Computed values

formula & space group & system & functional & remark & result \\
\hline
wurtzite GaN & P63mc & B on Ga's site, net spin 1 μB at charge +1 and 0 μB at charge 0 & HSE06 & such values missed their lab check & effective phonon energy at charge +1, +1/0 configuration coordinate 36 meV; Franck–Condon shift d$_{FC}$ in charge state 0, from the geometry of charge state +1 1.37 eV; Huang–Rhys factor for lattice relaxation after the charge-state change +1 → 0, evaluated in charge state 0 23; effective phonon energy at charge 0, +1/0 configuration coordinate 56 meV; emission FWHM at 0 K for electron capture in charge state +1 0.38 eV \\
GaInO$_{4}$Zn & P2/m & O-site vacancy next to an In-site vacancy ($\mathrm{V_{O}}$–$\mathrm{V_{In}}$), ordered cation sublattice, sites In(6 O, d̄ = 2.19 Å) and O(3 In + 1 Zn, d̄ = 2.12 Å), M = 1 μB at q = +2 and 2 μB at q = +1, metastable state for q = +2 & HISS & may be a broken-symmetry spin state; one charge is never the lowest (negative U); such values missed their lab check & effective phonon energy at charge +2, +2/+1 configuration coordinate 29 meV; Franck–Condon shift d$_{FC}$ in charge state +1, from the geometry of charge state +2 1.41 eV; Huang–Rhys factor for lattice relaxation after the charge-state change +2 → +1, evaluated in charge state +1 39; effective phonon energy at charge +1, +2/+1 configuration coordinate 33 meV; emission FWHM at 0 K for electron capture in charge state +2 0.55 eV \\
alpha-Al$_{2}$O$_{3}$ & - & interstitial O ($\mathrm{O_{i}}$), total spin moment of 2 μB in the +2 charge state and 1 μB in the +1 charge state & r²SCAN & the same atoms are lower as another defect; the spin is unsure; one charge would lose its carrier to a band; such values missed their lab check & effective phonon energy at charge +2, +2/+1 configuration coordinate 42 meV; Franck–Condon shift d$_{FC}$ in charge state +1, from the geometry of charge state +2 0.99 eV; Huang–Rhys factor for lattice relaxation after the charge-state change +2 → +1, evaluated in charge state +1 13; effective phonon energy at charge +1, +2/+1 configuration coordinate 61 meV; emission FWHM at 0 K for electron capture in charge state +2 0.70 eV \\
baddeleyite-type HfO$_{2}$ & - & Br-for-O substitution ($\mathrm{Br_{O}}$), at the O site with 3 Hf neighbors (average distance 2.08 Å), spin moment 1 μB in the +2 charge state and 0 μB in the +1 charge state & HSE06 & it has rearranged away from the named sites; one charge is never the lowest (negative U); such values missed their lab check & effective phonon energy at charge +2, +2/+1 configuration coordinate 22 meV; Franck–Condon shift d$_{FC}$ in charge state +1, from the geometry of charge state +2 1.44 eV; Huang–Rhys factor for lattice relaxation after the charge-state change +2 → +1, evaluated in charge state +1 53; effective phonon energy at charge +1, +2/+1 configuration coordinate 23 meV; emission FWHM at 0 K for electron capture in charge state +2 0.54 eV \\
Si-I & - & substitutional Sc atom ($\mathrm{Sc_{Si}}$), spin state with total moment 0 μB for defect charge +1 and 1 μB for defect charge 0, metastable form of the defect at charge +1 & HISS & such values missed their lab check & effective phonon energy at charge +1, +1/0 configuration coordinate 14 meV; Franck–Condon shift d$_{FC}$ in charge state 0, from the geometry of charge state +1 0.21 eV; Huang–Rhys factor for lattice relaxation after the charge-state change +1 → 0, evaluated in charge state 0 14; effective phonon energy at charge 0, +1/0 configuration coordinate 15 meV; emission FWHM at 0 K for electron capture in charge state +1 0.06 eV \\
A-La$_{2}$O$_{3}$ & - & Mn-for-La substitution ($\mathrm{Mn_{La}}$), total spin moment of 1 μB in the +3 charge state and 2 μB in the +2 charge state & r²SCAN & the spin is unsure; may be a broken-symmetry spin state; one charge would lose its carrier to a band; such values missed their lab check & effective phonon energy at charge +3, +3/+2 configuration coordinate 16 meV; Franck–Condon shift d$_{FC}$ in charge state +2, from the geometry of charge state +3 0.65 eV; Huang–Rhys factor for lattice relaxation after the charge-state change +3 → +2, evaluated in charge state +2 19; effective phonon energy at charge +2, +3/+2 configuration coordinate 23 meV; emission FWHM at 0 K for electron capture in charge state +3 0.41 eV \\
wurtzite OZn & P6$_{3}$mc & N at an interstitial site ($\mathrm{N_{i}}$), spin state with total moment 1 μB for defect charge +2 and 2 μB for defect charge +1, metastable form of the defect at charge +2 & HSE06 & one charge is never the lowest (negative U); such values missed their lab check & effective phonon energy at charge +2, +2/+1 configuration coordinate 23 meV; Franck–Condon shift d$_{FC}$ in charge state +1, from the geometry of charge state +2 1.40 eV; Huang–Rhys factor for lattice relaxation after the charge-state change +2 → +1, evaluated in charge state +1 49; effective phonon energy at charge +1, +2/+1 configuration coordinate 26 meV; emission FWHM at 0 K for electron capture in charge state +2 0.50 eV \\
zinc-blende InP & F-43m & vacancy of P, net spin 1 μB at charge +2 and 0 μB at charge +1 & HISS & one charge is never the lowest (negative U); one vibration describes it poorly; such values missed their lab check & effective phonon energy at charge +2, +2/+1 configuration coordinate 7 meV; Huang–Rhys factor for lattice relaxation after the charge-state change +2 → +1, evaluated in charge state +1 68; effective phonon energy at charge +1, +2/+1 configuration coordinate 9 meV; emission FWHM at 0 K for electron capture in charge state +2 0.14 eV \\
bixbyite In2O3 & Ia-3 & S on O's site, net spin 0 μB at charge +2 and 1 μB at charge +1 & r²SCAN & one charge is never the lowest (negative U); such values missed their lab check & effective phonon energy at charge +2, +2/+1 configuration coordinate 43 meV; effective phonon energy at charge +1, +2/+1 configuration coordinate 21 meV \\
β-N$_{4}$Si$_{3}$ & - & O at an interstitial site ($\mathrm{O_{i}}$), total spin moment of 1 μB in the -1 charge state and 0 μB in the -2 charge state & r²SCAN & one charge is never the lowest (negative U); one vibration describes it poorly; such values missed their lab check & effective phonon energy at charge -1, -1/-2 configuration coordinate 37 meV; Huang–Rhys factor for lattice relaxation after the charge-state change -1 → -2, evaluated in charge state -2 47; effective phonon energy at charge -2, -1/-2 configuration coordinate 40 meV; emission FWHM at 0 K for electron capture in charge state -1 0.48 eV \\
low quartz (O$_{2}$Si) & - & C-for-O substitution ($\mathrm{C_{O}}$), spin state with total moment 1 μB for defect charge +1 and 2 μB for defect charge 0, metastable form of the defect at charge +1 & r²SCAN & one charge is never the lowest (negative U); such values missed their lab check & effective phonon energy at charge +1, +1/0 configuration coordinate 32 meV; Franck–Condon shift d$_{FC}$ in charge state 0, from the geometry of charge state +1 1.12 eV; Huang–Rhys factor for lattice relaxation after the charge-state change +1 → 0, evaluated in charge state 0 23; effective phonon energy at charge 0, +1/0 configuration coordinate 38 meV; emission FWHM at 0 K for electron capture in charge state +1 0.64 eV \\
ordered Hf$_{0.5}$Zr$_{0.5}$O$_{2}$ & Pc & Cu-for-Hf substitution ($\mathrm{Cu_{Hf}}$), total spin moment of 3 μB in the 0 charge state and 2 μB in the -1 charge state & r²SCAN & the same atoms are lower as another defect; the spin is unsure; such values missed their lab check & effective phonon energy at charge 0, 0/-1 configuration coordinate 26 meV; Franck–Condon shift d$_{FC}$ in charge state -1, from the geometry of charge state 0 1.01 eV; Huang–Rhys factor for lattice relaxation after the charge-state change 0 → -1, evaluated in charge state -1 27; effective phonon energy at charge -1, 0/-1 configuration coordinate 31 meV; emission FWHM at 0 K for electron capture in charge state 0 0.49 eV \\
monoclinic O$_{2}$Zr & P2$_{1}$/c & Al-for-Zr substitution ($\mathrm{Al_{Zr}}$), total spin moment of 2 μB in the +1 charge state and 1 μB in the 0 charge state & DD-r2SCAN & the same atoms are lower as another defect; such values missed their lab check & effective phonon energy at charge +1, +1/0 configuration coordinate 36 meV; Franck–Condon shift d$_{FC}$ in charge state 0, from the geometry of charge state +1 1.27 eV; Huang–Rhys factor for lattice relaxation after the charge-state change +1 → 0, evaluated in charge state 0 28; effective phonon energy at charge 0, +1/0 configuration coordinate 40 meV; emission FWHM at 0 K for electron capture in charge state +1 0.57 eV \\
4H-CSi & - & B-for-Si substitution ($\mathrm{B_{Si}}$), hexagonal Si site, spin moment 1 μB in charge state 0 and 0 μB in charge state -1 & DD-r2SCAN & such values missed their lab check & effective phonon energy at charge 0, 0/-1 configuration coordinate 45 meV; Franck–Condon shift d$_{FC}$ in charge state -1, from the geometry of charge state 0 1.22 eV; Huang–Rhys factor for lattice relaxation after the charge-state change 0 → -1, evaluated in charge state -1 16; effective phonon energy at charge -1, 0/-1 configuration coordinate 75 meV; emission FWHM at 0 K for electron capture in charge state 0 0.53 eV \\
monoclinic Ga$_{2}$O$_{3}$ & - & Li-for-Ga substitution ($\mathrm{Li_{Ga}}$), 4-coordinate Ga site, mean Ga–O bond length 1.84 Å, spin-only moments 3 μB (charge +1) and 2 μB (charge 0), charge 0 in a higher-lying local minimum & r²SCAN & the spin is unsure; such values missed their lab check & effective phonon energy at charge +1, +1/0 configuration coordinate 33 meV; Franck–Condon shift d$_{FC}$ in charge state 0, from the geometry of charge state +1 0.70 eV; Huang–Rhys factor for lattice relaxation after the charge-state change +1 → 0, evaluated in charge state 0 16; effective phonon energy at charge 0, +1/0 configuration coordinate 33 meV; emission FWHM at 0 K for electron capture in charge state +1 0.43 eV \\
periclase (MgO) & - & S-for-O substitution ($\mathrm{S_{O}}$), total spin moment of 0 μB in the +2 charge state and 1 μB in the +1 charge state & HSE06 & one vibration describes it poorly; such values missed their lab check & effective phonon energy at charge +2, +2/+1 configuration coordinate 71 meV; Huang–Rhys factor for lattice relaxation after the charge-state change +2 → +1, evaluated in charge state +1 94; effective phonon energy at charge +1, +2/+1 configuration coordinate 35 meV; emission FWHM at 0 K for electron capture in charge state +2 0.87 eV \\